DFT results

dizirconium silicide in I4/mcm, no. 140, As_Si, 1 out of 8
functional: PET-OMAD-S (machine-learned potential)
ΔE_sub: -0.5 eV

Mg3Cd2Be2ZnS8 in P2
functional: DFT (PBE)
remark: doubtful
orientationally averaged effective hole mass (harmonic average): 0.639 m_e